First-principles data

crystal, symmetry, functional, mean atomic volume [Å^3/atom]
Na2Fe2OSe2, I4/mmm, WC, 17.3